polar orthorhombic HfO2 (space group 29) with cation-site Mg at 3.12% and compensating O vacancies on 1.56% of the O sublattice, ε = -2% (biaxial), (111) film, Hf31MgO63 SQS supercell, uniform P reversal, spacer and polar layers trading places | r²SCAN (remark: the same calculation in r2SCAN+rVV10 missed its lab check; real films switch at far lower fields) | theoretical intrinsic coercivity from the steepest slope of the polarization-reversal path, forward: 13.0 MV/cm | intrinsic switching field from the maximum slope of the energy path, backward: 7.8 MV/cm
polar orthorhombic (Pca21) ZrO2 with Ti on 6.25% of the cation sites, ε = -2% (biaxial), (111) film, Zr30Ti2O64 SQS supercell, uniform P reversal, spacer and polar layers trading places | r²SCAN (remark: the same calculation in r2SCAN+rVV10 missed its lab check; real films switch at far lower fields) | theoretical intrinsic coercivity from the steepest slope of the polarization-reversal path, forward: 7.2 MV/cm | intrinsic switching field from the maximum slope of the energy path, backward: 7.1 MV/cm
Lu,Ta-codoped polar orthorhombic HfO2 (Pca2₁) with 12.5% Lu and 12.5% Ta on the cation sites, σ = 0, Hf24Lu4Ta4O64 SQS (one configuration), homogeneous P reversal through P4_2/nmc | GGA-PBEsol (remark: the same calculation in r2SCAN+rVV10 missed its lab check; real films switch at far lower fields) | theoretical intrinsic coercivity from the steepest slope of the polarization-reversal path, forward: 15.7 MV/cm | intrinsic switching field from the maximum slope of the energy path, backward: 16.7 MV/cm
polar orthorhombic (Pca2_1) Hf0.5Zr0.5O2, Y on 6.25% of cation sites, Ce on 3.12% of cation sites, compensating O vacancies on 1.56% of O sites, σ = 0, Zr15Hf14Y2CeO63 SQS (one configuration), homogeneous P reversal through P4_2/nmc | GGA-PBEsol (remark: the same calculation in r2SCAN+rVV10 missed its lab check; real films switch at far lower fields) | theoretical intrinsic coercivity from the steepest slope of the polarization-reversal path, forward: 9.8 MV/cm | intrinsic switching field from the maximum slope of the energy path, backward: 6.7 MV/cm
wurtzite Al0.67Sc0.33N containing 8.33 at.% gallium relative to total cations, (0001) film with εxx = εyy = +3% in the film plane, one Al28Sc16Ga4N48 SQS supercell, all dipoles reversed together via the layered hexagonal structure | GGA-PBEsol (remark: the same calculation in r2SCAN+rVV10 missed its lab check; real films switch at far lower fields) | theoretical intrinsic coercivity from the steepest slope of the polarization-reversal path, forward: 7.5 MV/cm | intrinsic switching field from the maximum slope of the energy path, backward: 7.4 MV/cm
Gd,Nb-codoped polar orthorhombic ZrO2 (Pca2₁) with 3.12% Gd and 3.12% Nb on the cation sites, zero pressure, single Zr30GdNbO64 SQS realization, uniform (no nucleation or domain walls) switching via Pbcm with through-plane O displacement past the cations | DFT-LDA (remark: the same calculation in r2SCAN+rVV10 missed its lab check; real films switch at far lower fields) | theoretical intrinsic coercivity from the steepest slope of the polarization-reversal path, forward: 14.4 MV/cm | intrinsic switching field from the maximum slope of the energy path, backward: 14.8 MV/cm
polar orthorhombic (Pca21) HfO2 with Yb on 12.5% of the cation sites and compensating vacancies on 3.12% of the O sites, stress-free, one quasi-random Hf28Yb4O62 cell, uniform polarization reversal with the polar and spacer layers swapping roles | DFT-LDA (remark: the same calculation in r2SCAN+rVV10 missed its lab check; real films switch at far lower fields) | theoretical intrinsic coercivity from the steepest slope of the polarization-reversal path, forward: 7.8 MV/cm | intrinsic switching field from the maximum slope of the energy path, backward: 3.8 MV/cm
polar orthorhombic (Pca21) HfO2 with Y on 6.25% of the cation sites and compensating vacancies on 1.56% of the O sites, stress-free, one quasi-random Hf30Y2O63 cell, uniform polarization reversal with the polar and spacer layers swapping roles | r²SCAN (remark: the same calculation in r2SCAN+rVV10 missed its lab check; another path to the same state is lower; real films switch at far lower fields) | theoretical intrinsic coercivity from the steepest slope of the polarization-reversal path, forward: 13.8 MV/cm | intrinsic switching field from the maximum slope of the energy path, backward: 11.7 MV/cm